Task: estimate the r2SCAN+rVV10 result for Ge-doped Pbcn Hf0.75Zr0.25O2 (6.25 cat.% Ge) (zero pressure, one Hf23Zr7Ge2O64 SQS).
Answer: mean Bader charge of Ge 2.56 e, mean Bader charge of Hf 2.74 e, mean Bader charge of Zr 2.70 e and mean Bader charge of O -1.36 e

Q: What does r2SCAN+rVV10 give for Ge-Sn co-doped m-ZrO2 (P21/c), 6.25 cat% Ge and 6.25 cat% Sn (zero pressure, one Zr28Ge2Sn2O64 SQS)?
A: The mean Bader charge of Ge is 2.51 e, the mean Bader charge of Zr is 2.68 e, the mean Bader charge of Sn is 2.61 e and the mean Bader charge of O is -1.33 e.